DFT results

formula & system & theory & remark & result \\
\hline
amorphous Si$_{3}$N$_{4}$ surface with 4.3 NH$_{2}$ nm⁻² and 4.3 NH nm⁻² & bis(ethylcyclopentadienyl)ruthenium adsorbed on a full inhibitor layer of butanoic acid (bound by nPrCOOH + NH2* → C4H7O2* + NH3; 4.3 per nm²), less one molecule per cell,, in-plane cell area 1.16 nm² & transition-state theory on HSE06-D3(BJ)//r2SCAN+rVV10 & not checked against measurements; one patch of a glass that a learned potential made; the slab has a lower form; with estimated vibrations & Arrhenius activation energy of molecular desorption (250 °C) 0.66 eV; log10 of the rate constant of molecular desorption in s⁻¹ (150 °C) 10.4; log10 of the rate constant of molecular desorption in s⁻¹ (250 °C) 11.9; log10 of the rate constant of molecular desorption in s⁻¹ (350 °C) 12.9 \\
clean W(110) surface & Mo(C6H6)2 adsorbed on a full inhibitor layer of aniline (bound by aniline → C6H6N* + ½ H2; 2.0 per nm²), less one molecule per cell,, in-plane cell area 1.48 nm² & transition-state theory on optB88-vdW//r2SCAN+rVV10 & not checked against measurements; a structure isn't fully relaxed; with estimated vibrations & Arrhenius activation energy of molecular desorption (250 °C) 3.48 eV; log10 of the rate constant of molecular desorption in s⁻¹ (150 °C) -23.9; log10 of the rate constant of molecular desorption in s⁻¹ (250 °C) -15.9; log10 of the rate constant of molecular desorption in s⁻¹ (350 °C) -10.6 \\
bare Ru(0001) & MoCl5 adsorbed on a full inhibitor layer of bis(dimethylamino)dimethylsilane (bound by SiMe2(NMe2)2 → SiC6H17N2* + ½ H2; 1.9 per nm²), 1.57 nm² cell & transition-state theory on optB88-vdW//r2SCAN+rVV10 & not checked against measurements; the adsorbed precursor is ionized, so this holds only at about one per cell; with estimated vibrations & Arrhenius activation energy of molecular desorption (400 °C) 1.92 eV; log10 of the rate constant of molecular desorption in s⁻¹ (250 °C) -1.7; log10 of the rate constant of molecular desorption in s⁻¹ (400 °C) 2.5; log10 of the rate constant of molecular desorption in s⁻¹ (550 °C) 5.1 \\
SiOCH, modeled as methylated amorphous SiO$_{2}$ with 2.8 Si-CH$_{3}$ and 1.4 OH per nm² & bis(2,4-dimethylpentadienyl)ruthenium adsorbed, in-plane cell area 1.45 nm² & transition-state theory on optB88-vdW//r2SCAN+rVV10 & not checked against measurements; one patch of a glass that a learned potential made; the slab may have a lower form & Arrhenius activation energy of molecular desorption (250 °C) 1.02 eV; log10 of the rate constant of molecular desorption in s⁻¹ (150 °C) 5.9; log10 of the rate constant of molecular desorption in s⁻¹ (250 °C) 8.2; log10 of the rate constant of molecular desorption in s⁻¹ (350 °C) 9.8; log10 of the rate constant of molecular desorption in s⁻¹ (450 °C) 10.9 \\
OH-terminated amorphous HfO$_{2}$ (6.7 OH nm⁻²) & H2O adsorbed on a full inhibitor layer of (dimethylamino)trimethylsilane (bound by SiMe3(NMe2) + H* → SiC3H9* + C2H7N; 2.5 per nm²), in-plane cell area 1.19 nm² & transition-state theory on ωB97M-V//r2SCAN+rVV10 & r2SCAN+rVV10 missed its lab check on layers' densities and losses; one patch of a glass that a learned potential made & Arrhenius activation energy of molecular desorption (250 °C) 0.92 eV; log10 of the rate constant of molecular desorption in s⁻¹ (150 °C) 5.6; log10 of the rate constant of molecular desorption in s⁻¹ (250 °C) 7.7; log10 of the rate constant of molecular desorption in s⁻¹ (350 °C) 9.1; log10 of the rate constant of molecular desorption in s⁻¹ (450 °C) 10.1 \\
OH-terminated amorphous Al$_{2}$O$_{3}$ (7.2 OH nm⁻²) & dichlorodimethylsilane adsorbed, in-plane cell area 1.11 nm² & transition-state theory on HSE06-D3(BJ)//r2SCAN+rVV10 & not checked against measurements; one patch of a glass that a learned potential made; the slab has a lower form & Arrhenius activation energy of molecular desorption (250 °C) 0.89 eV; log10 of the rate constant of molecular desorption in s⁻¹ (150 °C) 7.2; log10 of the rate constant of molecular desorption in s⁻¹ (250 °C) 9.3; log10 of the rate constant of molecular desorption in s⁻¹ (350 °C) 10.6; log10 of the rate constant of molecular desorption in s⁻¹ (450 °C) 11.6 \\
bare TiN(100) & RuO4 adsorbed on a full inhibitor layer of thiophene (bound by thiophene → C4H3S* + ½ H2; 3.9 per nm²), less one molecule per cell,, 1.78 nm² cell & transition-state theory on r2SCAN+rVV10 & not checked against measurements; its electronic state is in doubt; with estimated vibrations & Arrhenius activation energy of molecular desorption (250 °C) 4.83 eV; log10 of the prefactor of molecular desorption in s⁻¹ (250 °C) 17.8; log10 of the rate constant of molecular desorption in s⁻¹ (150 °C) -39.8; log10 of the rate constant of molecular desorption in s⁻¹ (250 °C) -28.8; log10 of the rate constant of molecular desorption in s⁻¹ (350 °C) -21.3 \\